Computed values

Task: estimate the HISS result for one F atom replacing one O atom in amorphous In-Ga oxide (In:Ga atomic ratio 3:1) (mean over sites, Fermi level at the conduction band minimum, against ½F₂ and ½O₂) (remark: a learned potential made the glass; not checked against measurements; some sites trap no further electrons).
Answer: ΔEf (charge +1) -0.75 eV

Q: What does ωB97X-D3(BJ) give for gaseous NO (name: nitric oxide)?
A: The Hirshfeld charge on N is 0.02 e, the Hirshfeld charge on O is -0.02 e, the Hirshfeld atomic spin population of nitrogen is 0.65 and the Hirshfeld atomic spin population of oxygen is 0.35.

Task: estimate the rev-vdW-DF2 result for SiCl₃F(ads) → SiCl₂F(ads) + Cl(ads) on hexagonal MoSi₂(10-11) (Si termination) (remark: this method missed its lab check).
Answer: Ea from the adsorbed reactant 0.81 eV and ETS − E(gas-phase reactant) 0.40 eV

Q: What does HSE06 (partly with r2SCAN force constants) + T-matrix and Boltzmann transport give for the point defect Si_Sn in rutile tin dioxide (neutral charge state, defect density 1×10²⁰ cm⁻³) (remark: the same calculation in r2SCAN missed its lab check)?
A: The κL (⊥ c, 300 K) is 34.2 W m-1 K-1 and the lattice thermal conductivity along the c axis at room temperature is 48.6 W m-1 K-1.

Q: What does HSE give for the point defect Ti_Hf in monoclinic hafnium oxide (P2₁/c, no. 14) (charge -2, spin 1, about C1 symmetry, nucleus: Hf with 7 O at 2.04 to 2.28 Å, 3.38 Å from the atom with the most spin)?
A: The net spin within the atom's Voronoi cell is 0.011 electrons and the integrated d spin density inside the atomic PAW sphere is 0.010 electrons.

Task: estimate the r²SCAN result for an O atom (bonded to 1 In and 2 Ga; 3.31 Å from the defect) at an O vacancy holding two H (charge +2; as one H on metal and a hydroxyl; the missing O was bonded to 3 Zn; nearest metals Zn at 1.8 Å, Zn at 2.2 Å, Zn at 2.5 Å, Zn at 3.2 Å and In at 3.7 Å) in melt-quenched amorphous InGaZnO₄ (quench rate 270 K/ps) (remark: such values missed their lab check; a learned potential made the glass).
Answer: ¹⁷O NMR quadrupolar coupling parameter C_Q 4.30 MHz and electric-field-gradient (EFG) asymmetry η 0.70

Q: What does r2SCAN+rVV10 give for the reaction O-H* + SiMe2(C2H4CF3)(NMe2) → O-SiMe2(C2H4CF3)* + HNMe2 (SiMe2(C2H4CF3)(NMe2) = (dimethylamino)dimethyl(3,3,3-trifluoropropyl)silane) on amorphous Al2O3 with 7.2 OH per nm² (1.11 nm² cell) (remark: not checked against measurements; one patch of a glass that a learned potential made; the slab has a lower form)?
A: The reaction energy between isolated reactants and isolated products is -1.28 eV.

Q: What does r2SCAN ΔSCF on r2SCAN+rVV10 geometries give for an Al atom (bonded to C) of gaseous methylaluminium (AlMe) (gas phase, single molecule) (remark: its lab check passed, but lacked some of these elements)?
A: The EB(Al 2p3/2) − EB(Al 2p3/2 of Al bonded to 3 Cl in gas-phase AlCl₃) is -1.82 eV, the Al 2p3/2 initial-state shift vs. Al bound to 3 Cl in AlCl₃(g) is -2.39 eV and the final-state effect on the Al 2p3/2 core-electron binding energy shift from Al bonded to 3 Cl in gaseous AlCl₃ is 0.57 eV.

Task: estimate the GGA-PBEsol result for the point defect Sn_Ni in fcc nickel.
Answer: local magnetic moment on the solute atom 0.0 μ_B and total magnetization change on defect formation -3.0 μ_B

Q: What does ωB97M-V//r2SCAN+rVV10 give for AlMe3 adsorbed on bare 4H-SiC(11-20) (adsorbed without dissociation, 0.93/nm²) (remark: the same calculation in r2SCAN+rVV10 missed its lab check; counts from the monomer, though the vapour can be largely dimers)?
A: The E_ads (negative for stable adsorption) is -3.32 eV.

Q: What does r2SCAN on r2SCAN+rVV10 geometries give for 2H-MoS₂:Ta (P63/mmc, [Ta] = 7.7×10²⁰ cm⁻³, 4.17% of Mo sites) (layered bulk, periodic dopants (q = 0), undoped r2SCAN+rVV10 cell, w/o SOC) (remark: not checked against measurements)?
A: The M_rms·V_cell for dopant scattering of holes (q = 0.66 Å⁻¹, states 0.62 eV from Ev) is 84 eV Å³.

Q: What does B3LYP-D4/C-PCM give for the intermediate in the aqueous oxidation of the Ge-Si bond of Ge(SiH3)(OH)2-SiH3 (a cluster model of SiGe) by peracetic acid with HF (3 further explicit waters, etchant at 1 mol/L, its parts already together, multistep oxidation; at this point: with the bond whole)?
A: The Ge-Si bond distance (bond to the leaving group) is 2.449 Å.

Task: estimate the rev-vdW-DF2 result for the CCHCHCHCO* + O* → CCHCCHCO* + OH* step on the (0001) surface of Co (remark: not checked against measurements).
Answer: surface reaction energy ΔE, each adsorbate in its own cell 0.38 eV

Q: What does RPBE give for the point defect Mn_Al in ruthenium aluminide (Pm-3m, no. 221)?
A: The local magnetic moment of the Mn defect atom, positive when parallel to the cell's total moment is 2.61 μ_B.

Task: estimate the RPBE + defect scattering theory result for the point defect Ge_Si in niobium disilicide (P6₂22, no. 180) (remark: not checked against measurements).
Answer: average residual resistivity per at.% over crystal directions, dilute limit 0.928 μΩ cm per at.%

Q: What does r2SCAN-D4//ωB97X-D3(BJ) give for the gas-phase ion-pair formation e⁻ + AlMe2(NSi2H6) → AlMe(NSi2H6)⁺ (rearranged) + CH3⁻ + e⁻ (remark: not checked against measurements)?
A: The thermochemical threshold at 0 K is 9.63 eV.

Task: estimate the transition-state theory on r2SCAN+rVV10 result for the reaction H2 → H* + H* on TiC (100), bare (cell footprint 1.21 nm², gas pressure set to 10 Pa) (remark: this method missed its lab check on barriers).
Answer: Arrhenius activation energy for reaction from the adsorbed state (250 °C) 0.69 eV, log10 of the frequency factor for reaction of the adsorbed molecule in s⁻¹ at 250 °C 11.7, log10 of the first-order rate constant for reaction of the adsorbed species, in s⁻¹, at 250 °C 5.1, base-10 logarithm of the reverse rate coefficient in s⁻¹ at 250 °C -3.3 and log₁₀ of the forward reaction rate per surface site (s⁻¹) at 250 °C, back reaction ignored -3.2

Task: estimate the r2SCAN-D4//ωB97X-D3(BJ) result for the gas-phase dissociative ionization e⁻ + InMeBr2 → InMeBr + Br⁺ + 2 e⁻ (remark: not checked against measurements).
Answer: thermochemical threshold at 0 K 15.21 eV

Q: What does harmonic transition-state theory on r2SCAN+rVV10//rev-vdW-DF2 give for the reaction C2H2* → CHC* + H* on Si-terminated Mo5Si3(110) (remark: the same calculation in rev-vdW-DF2 missed its lab check on barriers)?
A: The base-10 logarithm of the forward reaction rate constant in s⁻¹ at 200 °C is -3.4, the base-10 logarithm of the forward reaction rate constant in s⁻¹ at 300 °C is -0.4, the base-10 logarithm of the forward reaction rate constant in s⁻¹ at 400 °C is 1.7, the log10 of the site-normalized backward rate constant in s⁻¹ at unit coverages, 300 °C is 2.2 and the log10 of the reactive sticking probability at 300 °C is 0.0.

Task: estimate the r2SCAN-D4/SMD//B3LYP-D4 with no outer waters result for the aqueous conversion of [Bi(C2H6O7P2)(H2O)6]⁺ (dodecahedral, singlet, ligand bound by 2 phosphoryl O, protonated at alcohol O and phosphoryl O ×2) to [Bi(C2H6O7P2)(H2O)5]⁺ (pentagonal bipyramidal, singlet, ligand bound by 2 phosphoryl O, protonated at alcohol O and phosphoryl O ×2) (balanced by liquid water; ligand, in any protonation state: 1-hydroxyethane-1,1-diphosphonate) (remark: not checked against measurements).
Answer: change in standard Gibbs free energy at 25 °C -6.8 kJ/mol

Task: estimate the rev-vdW-DF2 result for the reaction Ti(N(CH3)2)4* → Ti(CH3NCH2)(N(CH3)2)3* + H* on Si-terminated C54-TiSi2(111) precovered with 17.6 Ti per nm² (1.82 nm² of surface per periodic cell) (remark: this method missed its lab check on clean surfaces' barriers; the barrier may be too high, as the path starts above the reactants' lowest state; the program warned about an electronic state; the clean surface was searched harder than the layer; it binds differently on the clean surface).
Answer: transition-state destabilisation relative to the clean surface, both energies referenced to the gas (positive = less stable) -2.24 eV

Q: What does HSE give for a regular Si-Ge bond near the interface of SiO2 on Ge(001) (0.2 Å into the amorphous SiO2 from interface 2, total charge 0, reaction: Si-Ge + H2 → Si-H + H-Ge) (remark: one path at one site in one model; not checked against measurements)?
A: The Ea,rev is 1.30 eV.

Q: What does rev-vdW-DF2//r2SCAN+rVV10 give for the reaction SiH3Cl(g) → SiH3* + Cl* (dissociative adsorption) at neighbouring atoms of two dimers in one row (bare Si and bare Si) on H/Si(001)-(2×1), H-covered everywhere but the reaction site (cell cross-section 2.36 nm² parallel to the surface) (remark: r2SCAN+rVV10 missed its lab check on barriers)?
A: The ΔE‡ (from the adsorbed state) is 0.05 eV, the ETS relative to separated reactants is -0.28 eV, the Ea,rev is 2.28 eV and the effective energy barrier (largest climb from any state to any later state on the path) is 0.05 eV.

Q: What does PBEsol on r2SCAN+rVV10 geometries give for CaTiO₃ in the perovskite structure with 6 La and 6 Al substituting for Ca and Ti, respectively, per 8 f.u. (one quasi-random cell, stress-free, space group Amm2, pseudocubic axes a ≤ b ≤ c) (remark: this method missed its lab check)?
A: The optical dielectric constant along the a axis is 5.03, the optical dielectric constant along the b axis is 4.99 and the ε∞ (E ∥ c) is 4.99.

Task: estimate the ωB97M-V without VV10//ωB97X-D3(BJ) result for gaseous MoO2Cl2(py) (name: dichlorodioxo(pyridine)molybdenum) (remark: not checked against measurements).
Answer: isotropic static electronic polarizability 20.7 Å^3

Task: estimate the HSE result for LuNi2Al3 (P6/mmm) (r2SCAN structure).
Answer: ρ₀λ product along a (constant mean free path approximation) 18.7 ×10⁻¹⁶ Ω m², resistivity–mean free path product for transport along c, constant-λ approximation 14.3 ×10⁻¹⁶ Ω m² and ρλ (constant λ, from direction-averaged σ) 17.0 ×10⁻¹⁶ Ω m²

Task: estimate the HSE06 ΔSCF on r2SCAN+rVV10 geometries result for a surface O atom (bonded to Si, and to Mg of the adsorbate; accepting an H bond from O; 0.4 Å below the adsorbate-free surface's top heavy atom) beside the adsorbed product of the step O-H* + MgCp2 → O-Mg(C5H5)* + CpH on α-cristobalite SiO₂(101) with 4.9 Q³ silanols/nm² (coverage 0.61 × 10¹⁴ cm⁻²) (remark: its lab check passed, but had no case like this; the product may have lower forms).
Answer: O 1s BE (vs. E_vac of the adsorbate-free surface, one-point calibration to experiment) 536.10 eV and EB(O 1s) − EB(substrate O 1s) -1.85 eV

Task: estimate the ωB97M-V//ωB97X-D3(BJ) result for the process e⁻ + Al(CF₃)₃ → Al(CF₃)₂⁻ + CF₃ (DEA, gas phase) (remark: not checked against measurements).
Answer: thermochemical threshold at 0 K 0.61 eV

Task: estimate the LAK on r2SCAN geometries result for an In atom (with a share of the trapped electrons; neighbours O at 2.15, 2.16, 2.35 and 2.35 Å; nearest metal Zn at 2.96 Å; 1.63 Å from the defect) at an O vacancy holding one H (charge -1; as H on metal; the missing O was bonded to 1 Ga and 2 Zn; nearest metals In at 1.6 Å, In at 1.8 Å, Zn at 1.9 Å, Zn at 3.5 Å and In at 3.6 Å) in amorphous In-Ga-Zn-O (In:Ga:Zn = 5:1:3) (remark: such values missed their lab check, which had only other elements; a learned potential made the glass; it may ionize in a larger cell; metals trap two of the electrons, and in HSE06 such forms are almost never as stable as charge +1).
Answer: QCC C_Q for In-115 161 MHz and electric-field-gradient (EFG) asymmetry η 0.40

Q: What does rev-vdW-DF2//r2SCAN+rVV10 give for the reaction O-H* + MoO2Cl2 → O-MoO2Cl* + HCl at a full inhibitor layer of (dimethylamino)trimethylsilane (bound by SiMe3(NMe2) + H* → SiC3H9* + C2H7N; 2.7 per nm²), less one molecule per cell, on a-MoO₃ with 4.1 OH/nm² (Mo native oxide model) (cell footprint 1.46 nm²) (remark: not checked against measurements; a structure isn't fully relaxed; one patch of a glass that a learned potential made)?
A: The reaction energy between isolated reactants and isolated products is 0.25 eV.

Q: What does RPBE on rescaled PBEsol geometries give for a freestanding nanowire (growth direction [111], diameter 0.64 nm) of cobalt aluminide (Pm-3m, no. 221) (14 atoms per unit cell, composition Al₇Co₇)?
A: The max. site magnetic moment is 0.81 μ_B, the lowest site magnetic moment (largest moment taken as positive) is -0.03 μ_B and the summed site magnetic moments Σm_i per 14-atom cell is 4.99 μ_B.

Q: What does LAK on r2SCAN geometries give for an O atom (bonded to 4 Zn; 2.92 Å from the defect) at interstitial H (charge +1; as a hydroxyl; nearest metals Zn at 2.5 Å, Zn at 2.6 Å, In at 2.8 Å, Zn at 2.8 Å and Zn at 2.9 Å) in amorphous In-Ga-Zn-O (In:Ga:Zn = 1:1:2) (remark: such values missed their lab check; a learned potential made the glass)?
A: The ¹⁷O NMR quadrupolar coupling parameter C_Q is -0.82 MHz.